Computed values

lanthanum disilicide (space group P6/mmm) by DFT-r2SCAN => formation energy per atom -0.7 eV per atom; vs observed: LaSi2 (I41/amd): formation enthalpy = -183 kJ/mol (298 K)
Al2P2Sr (space group R-3m) by DFT-PBE => formation energy per atom -0.7 eV per atom
Au2O7Se2 (space group Pba2) by r2SCAN+rVV10 => formation energy per atom -0.5 eV per atom
CuLiPd2 (space group P4/mmm) by DFT-PBEsol => formation energy per atom -0.3 eV per atom
Ca2ScO3 (space group C2/m) by DFT-r2SCAN => formation energy per atom -3.1 eV per atom
tellurium monoiodide (space group C2/m) by r2SCAN+D4 => formation energy per atom 0.0 eV per atom; vs observed: TeI (α, P-1): formation enthalpy = -7.91 kJ/mol (298.15 K, e.m.f.)
LiAl(CN2)2 (space group C222) by rev-vdW-DF2 => formation energy per atom -0.6 eV per atom
ZrTiGe2 (space group Cmcm) by DFT-r2SCAN => formation energy per atom -0.7 eV per atom